Computed values

L21 Co2GaMn, neutral antisite Mn on the Ga sublattice (Mn(Ga)), 32-atom cell, μi = μi(pure element) by DFT (PBE) -> formation enthalpy 0.8 eV